Simulation summary

YAsTe (space group P4/nmm), under 1.5 GPa pressure by LDA → D(E) averaged from about 0.2 eV below to about 0.2 eV above EF 0.348 states/eV per atom
Hf2ZrAl3 (space group Cmmm) by GGA-PBEsol → D(E) averaged from about 0.2 eV below to about 0.2 eV above EF 0.743 states/eV per atom, polycrystalline shear modulus in the Voigt-Reuss-Hill approximation 63.03 GPa, Hill Young's modulus EH 159.8 GPa, Poisson's ratio (Hill) 0.268, longitudinal wave velocity of the polycrystalline aggregate 5.001 km s⁻¹, transverse wave speed cT in a polycrystalline solid 2.817 km s⁻¹
rock-salt zirconium nitride, -0.8% (110) biaxial strain by AM05 → D(E) averaged from about 0.2 eV below to about 0.2 eV above EF 0.329 states/eV per atom, mean Fermi speed 10.20 10⁵ m/s
gray tin (tin), +0.5% (110) biaxial strain by r²SCAN → D(E) averaged from about 0.2 eV below to about 0.2 eV above EF 0.033 states/eV per atom, strain-induced change in total energy 0.506 meV per atom, mean in-plane normal stress in the tension-positive convention 0.436 GPa
TaMo2 (space group Fd-3m) by TPSS → D(E) averaged from about 0.2 eV below to about 0.2 eV above EF 1.041 states/eV per atom
ordered Ba0.75Sr0.25 (space group Cmmm) by HISS → D(E) averaged from about 0.2 eV below to about 0.2 eV above EF 1.053 states/eV per atom
NiCuSb2 (space group P-3m1) by r²SCAN → D(E) averaged from about 0.2 eV below to about 0.2 eV above EF 0.359 states/eV per atom, mean Fermi speed 7.683 10⁵ m/s
MnPd2PtO6 (space group Cmmm) by r2SCAN+rVV10 → D(E) averaged from about 0.2 eV below to about 0.2 eV above EF 0.366 states/eV per atom, spin polarization near EF -9.89 %, highest spin moment of any atom 4.295 μB
FeAuNi (space group I4mm) by LDA (VWN) → D(E) averaged from about 0.2 eV below to about 0.2 eV above EF 0.987 states/eV per atom, mean Fermi speed 3.026 10⁵ m/s, spin polarization near EF -66.34 %, highest spin moment of any atom 2.640 μB
rock-salt hafnium carbide, ε_[110] = +0.5%, uniaxial by GGA-PBEsol → D(E) averaged from about 0.2 eV below to about 0.2 eV above EF 0.144 states/eV per atom, intraband plasma frequency ωp (isotropic average) 3.541 eV, direction-averaged ρλ 26.88 10⁻¹⁶ Ω m², strain-induced change in total energy 0.409 meV per atom, uniaxial stress (tension positive) 2.182 GPa
La3CuAl3Ge2 (space group P-62m) by WC → D(E) averaged from about 0.2 eV below to about 0.2 eV above EF 0.541 states/eV per atom
MgSc2In (space group P4/mmm) by HSE → D(E) averaged from about 0.2 eV below to about 0.2 eV above EF 0.465 states/eV per atom
HfTaGe (space group Fmmm) by r²SCAN → D(E) averaged from about 0.2 eV below to about 0.2 eV above EF 0.487 states/eV per atom, intraband plasma frequency ωp (isotropic average) 4.046 eV, direction-averaged ρλ 14.99 10⁻¹⁶ Ω m²
W5NbRh2 (space group P-4m2) by r2SCAN-L → D(E) averaged from about 0.2 eV below to about 0.2 eV above EF 1.180 states/eV per atom
AuAl (space group P2_13) by HSE12s+SOC → D(E) averaged from about 0.2 eV below to about 0.2 eV above EF 0.206 states/eV per atom
AgRu7 (space group P4/mmm) by r2SCAN+SOC → D(E) averaged from about 0.2 eV below to about 0.2 eV above EF 0.992 states/eV per atom
Ga3Sb2 (space group P-3m1) by GGA-PBEsol → D(E) averaged from about 0.2 eV below to about 0.2 eV above EF 0.360 states/eV per atom, intraband plasma frequency ωp (isotropic average) 5.214 eV, ab-plane unscreened plasma frequency 5.240 eV, ωp ∥ c 5.161 eV, direction-averaged ρλ 16.83 10⁻¹⁶ Ω m², ρλ perpendicular to the c-axis 16.36 10⁻¹⁶ Ω m²
AuGa5 (space group P-62m) by r²SCAN → D(E) averaged from about 0.2 eV below to about 0.2 eV above EF 0.333 states/eV per atom
Zr3Ti2Zn (space group P4/mmm) by vdW-DF-cx → D(E) averaged from about 0.2 eV below to about 0.2 eV above EF 1.327 states/eV per atom
SrCuPb (space group I41md), on the lattice of SrCuGe by GGA-PBEsol → D(E) averaged from about 0.2 eV below to about 0.2 eV above EF 0.451 states/eV per atom
BaMgIn3 (space group I-4m2) by r2SCAN+rVV10 → D(E) averaged from about 0.2 eV below to about 0.2 eV above EF 0.304 states/eV per atom
Zr4GaO2S (space group P-6m2) by AM05 → D(E) averaged from about 0.2 eV below to about 0.2 eV above EF 0.577 states/eV per atom
Bi2Se5 (space group C2/m) by rVV10 → D(E) averaged from about 0.2 eV below to about 0.2 eV above EF 0.098 states/eV per atom
NiAl5 (space group P-3m1) by OFR2 → D(E) averaged from about 0.2 eV below to about 0.2 eV above EF 0.387 states/eV per atom